Computed values

Formula & Symmetry & Case & Theory & Remark & Result \\
\hline
monoclinic hafnium dioxide & - & In atom occupying a Hf lattice site neighboring a Zr atom occupying a Hf lattice site, charge 0, spin 1/2, about C1 symmetry, nucleus: O with 2 Hf at 2.03 to 2.08 Å and 1 In at 2.09 Å, 2.72 Å from the atom with the most spin & r2SCAN on HSE06 geometries & - & electric quadrupole interaction constant eQV_zz/h of O-17 -2.38 MHz; spin-up minus spin-down electron count in the atom's Voronoi cell 0.033 electrons \\
Ge (Fd-3m) substitutionally doped with 1.4×10²¹ cm⁻³ Ti (3.12 at.%) & - & neutral dopants on a regular lattice, r2SCAN cell of the dopant-free crystal, SOC off, L valley used for the CBM & HSE06 on r2SCAN geometries & not checked against measurements; the band edge that is followed isn't the host's outermost in this method & calculated EC − EV of the undoped host 0.733 eV \\
aqueous conversion of [Cr(C2H5O7P2)(OH)(H2O)3]⁻ (octahedral, quartet, ligand bound by 2 phosphoryl O, protonated at alcohol O and phosphoryl O) to [Cr(C2H4O7P2)(H2O)3]⁻ (octahedral, quartet, ligand bound by 1 alcohol O and 2 phosphoryl O, protonated at phosphoryl O) & - & balanced by liquid water; ligand, in any protonation state: 1-hydroxyethane-1,1-diphosphonate & LC-ωPBE-D3(BJ)/SMD//B3LYP-D4 with no outer waters & not checked against measurements & change in standard Gibbs free energy at 25 °C 8.1 kJ/mol \\
vitreous Al2SiO5 & - & reaction Al-O + H2 → Al-H + H-O of one molecule with one Al-O bond, breaking one 1.7 Å bond picked so that both TS and product lie low in energy, where the target Al has 4 bonds to O and the outgoing O has 2 to Al meeting at 126° & transition-state theory on r2SCAN+rVV10 & not checked against measurements; a learned potential made the glass; other bonds change too; may be several orders of magnitude too high; the search is unsure in glasses with a metal; the attacked bond doesn't fully break; no tunnelling or back reaction & log₁₀ k (k in s⁻¹, from the reactant complex, 25 °C) 0.3; reaction rate per bond at 25 °C in equilibrium with a gas reservoir at 1 bar (log10 of the value in s⁻¹) -6.0 \\
interstitial H in amorphous In2O3 (in cells of 150 atoms) & - & 150-atom model no. 2 & r2SCAN & a learned potential made the glass; not checked against measurements; the RPA puts such levels lower in energy; the trap may ionise in a larger cell & energy of the conduction band minimum relative to the (+1/-1) transition level, between each charge state's most favourable site -1.49 eV \\
exchange reaction Ta(CH3)4Cl(g) + Al(CH3)3(g) → Ta(CH3)5(g) + Al(CH3)2Cl(g) & - & - & collision-limit rate theory on ωB97M-V//ωB97X-D3(BJ) & not checked against measurements; no saddle was found, and the real rate may be far lower & log10 P_rxn per collision (upper limit, 100 °C, high-P limit) -2.2; log10 P_rxn per collision (upper limit, 200 °C, high-P limit) -1.7; log10 P_rxn per collision (upper limit, 300 °C, high-P limit) -1.4; log10 P_rxn per collision (upper limit, 400 °C, high-P limit) -1.1 \\
hydroxylated monoclinic ZrO2(-111) with 2.3 terminal OH, 2.3 bridging OH and 2.3 H2O per nm² & - & reaction O-H* + SiH2(NEt2)2 → O-SiH2(NEt2)* + HNEt2 (first ligand exchange), surface cell area 1.33 nm² & RPBE//r2SCAN+rVV10 & not checked against measurements & adsorption energy of the reactant before it reacts (negative values mean binding) 0.53 eV; energy of reaction between isolated reactants and isolated products -0.30 eV; overall reaction energy at the best site found, separated reactants to separated products 0.03 eV; reaction energy to the adsorbed product state, referenced to the separated reactants, before desorption 0.10 eV; energy required to desorb the gaseous product -0.40 eV \\
antipolar orthorhombic (Pbca) ZrO2 with Zn on 3.12% of the cation sites and compensating vacancies on 1.56% of the O sites & - & clamped to the polar phase's (001) plane at +2% biaxial strain, in its own lowest orientation, one quasi-random Zr31ZnO63 cell & r2SCAN+rVV10 & - & effective CN of Zn 5.7; mean bond length at Zn sites 2.161 angstrom; effective CN of Zr 6.7; mean bond length at Zr sites 2.158 angstrom; effective CN of O 3.4; mean bond length at O sites 2.156 angstrom \\
SiMe3Cl adsorbed on bare Ru(10-10) & - & coverage 1.09 per nm², intact & rev-vdW-DF2 & the same calculation in r2SCAN+rVV10 missed its lab check; at best metastable, as a reacted form is lower in r2SCAN+rVV10 & energy of adsorption, negative when adsorption is favorable -0.92 eV \\
O vacancy holding one H in amorphous In-W oxide (In:W = 5:1) & - & q = 0, H–In = 1.86 and 2.01 Å, nearest O at 2.66 Å from H & r2SCAN & a learned potential made the glass & Bader atomic charge of H -0.47 e \\
the intermediate in the aqueous cleavage of the Ge-O bond of Ge(GeH3)3-OH (a cluster model of germanium) by OH⁻ & - & 3 further explicit waters, etchant at 1 mol/L, associative path; at this point: adduct & B3LYP-D4/C-PCM & - & Ge–O_LG distance (LG: leaving group) 2.167 angstrom \\
perovskite CaTiO3 with 1 Zn for Ti and 2 Nb for Ti in 8 formula units & - & lowest arrangement found, stress-free, space group P1 & PBEsol & not checked against measurements & lowest zone-center optical phonon frequency of the 40-atom cell without LO-TO splitting 58 cm-1; highest Γ-point optical phonon frequency (40-atom cell, without LO-TO splitting) 802 cm-1 \\
quartz (silicon dioxide) & P3_221 & O monovacancy neighboring an O monovacancy, net spin moment: 0 μB for charge 0, 1 μB for charge -1, metastable defect configuration for charge 0 & HISS & such barriers missed their lab check, and real ones can be far lower & classical barrier to electron trapping by the defect in charge state 0, from configuration-coordinate curves 0.01 eV; electron capture barrier from Marcus theory (initial charge state 0) 0.00 eV \\
3C-gallium(III) phosphide & - & N atom occupying a P lattice site neighboring an O atom occupying a P lattice site, charge 0, Cs symmetry, atom: the defect's N, with 4 Ga as neighbours & r2SCAN & - & on-site force constant along the stiffest axis (all other atoms fixed) 12.2 eV/Å²; intermediate principal value of the onsite force-constant tensor Φii (all other atoms clamped) 11.3 eV/Å²; smallest eigenvalue of the on-site force-constant matrix with all other atoms held fixed 9.89 eV/Å² \\
Zn(C2H5)2Cl(a) → Zn(C2H5)2(a) + Cl(a) on the W(110) facet & - & - & harmonic transition-state theory on r2SCAN+rVV10//rev-vdW-DF2 & the same calculation in rev-vdW-DF2 missed its lab check on barriers; no saddle, as the path falls straight to the products & log10 of the site-normalized backward rate constant in s⁻¹ at unit coverages, 300 °C -3.7 \\
Al-Mo co-doped m-HfO2 (P21/c), 6.25 cat% Al and 3.12 cat% Mo & - & no applied stress, one SQS realization with cell contents Hf29Al2MoO64 & r2SCAN+rVV10 & - & β angle 99.0 deg; cell volume normalised by the number of cation sites 33.91 Å^3 \\
zincite (zinc(II) oxide) & - & Pt atom occupying a Zn lattice site, net magnetization 1 μB (q = +1), 0 μB (q = 0) & HISS & the spin is unsure; from an extrapolated curve; such barriers missed their lab check, and real ones can be far lower & classical thermal barrier for hole capture from the 1D configuration-coordinate model, starting charge state 0 0.28 eV \\
breakdown of CH3NC(CH3)(O)NCH3 already adsorbed on copper (111) into CH3NC(CH3)O* and CH3N* & - & - & harmonic transition-state theory on RPBE//rev-vdW-DF2 & - & 200 °C forward rate constant, log10(k/s⁻¹) 10.7; 300 °C forward rate constant, log10(k/s⁻¹) 11.3; 400 °C forward rate constant, log10(k/s⁻¹) 11.6; log10 of the site-normalized backward rate constant in s⁻¹ at unit coverages, 300 °C -7.1 \\
Al(EtCp)(CH3) adsorbed on Al-terminated Ni2Al3(10-11) & - & - & RPBE//rev-vdW-DF2 & the same calculation in rev-vdW-DF2 missed its lab check; an adsorbate's ring lies on the surface, and has nearly left its metal & formation energy referenced to solid Al and gas-phase CH4 and H2 8.49 eV \\
β-ZrF4 (100) facet & - & ligand transfer F* + Ga(CH3)3 → CH3* + GaF(CH3)2, which hands CH3 to a top Zr atom (originally bonded to 6 F), surface unit cell of 1.54 nm² & r2SCAN+rVV10 & not checked against measurements & relative energy of the most stable bound configuration found, referenced to the separated reactants -1.13 eV; energy of the separated products relative to the most strongly bound state found 2.14 eV \\
Al0.75Sc0.25N, layered hexagonal, buckling suppressed by constraint, cation-site dopants Zn (4.17%) and Hf (4.17%) & - & no applied stress, one SQS realization with cell contents Al32Sc12Hf2Zn2N48 & r2SCAN+rVV10 & not checked against measurements & energy above the wurtzite phase 94.0 meV per formula unit \\
gas-phase ion-pair formation e⁻ + Mg(EtCp)F → MgF⁺ + EtCp⁻ + e⁻ & - & - & B2GP-PLYP-D3(BJ)//ωB97X-D3(BJ) & not checked against measurements & thermochemical threshold at 0 K 9.63 eV \\
titanium occupying ruthenium sites at a Σ7 (321)/[-111] symmetrical tilt boundary in RuAl with the CsCl structure & - & solute coverage 3.0 atoms/nm² & LAK + Landauer transport & the same calculation in r2SCAN missed its lab check on pure metals' clean boundaries; the solute changed the boundary's structure; may not be converged & segregation-induced change in GB specific resistance 0.37 fΩ m²; area-normalized resistance 1.55 fΩ m²; mean electron reflection probability 67.9 %; Landauer G/A 0.4381 ×10¹⁵ S/m² \\
luzonite Ga0.75Al0.25As & P-43m & Er atom occupying a Ga lattice site, ordered alloy & DD-RSH-CAM & - & sole stable charge state 0.00 e \\